Simulation summary

We ran r2SCAN meta-GGA on a PdSi/Si(110) Schottky contact, with interfacial Te and found that its interfacial energy per unit area (γ_int) is 1.01 J m-2.
We ran r2SCAN+rVV10 on Cr(110) in contact with Mg2SiO4(100) (remark: this method failed a lab check: a work of adhesion's change between two substrates) and found that its work of interfacial separation per unit area is 1.22 J m-2, its work of adhesion (limited to the metal's work of cohesion) is 1.22 J m-2 and its Young contact angle θ_Y is 128 degrees.
We ran r2SCAN+rVV10 on cubic VRh3(111) on top of rhombohedral Ti5Al2C3(0001) and found that its interface separation energy is 5.51 J m-2, its smallest cross-interface atomic separation is 2.50 Å and its ΔΦ (VRh3 relative to Ti5Al2C3) is 0.37 eV.
We ran r2SCAN+rVV10 with HSE06 band edges on the trigonal CaZn2As2(10-11)/hexagonal SrP(10-10) heterointerface and found that its valence band lineup (CaZn2As2 measured from SrP) is 0.05 eV and its conduction band lineup (CaZn2As2 measured from SrP) is 0.13 eV.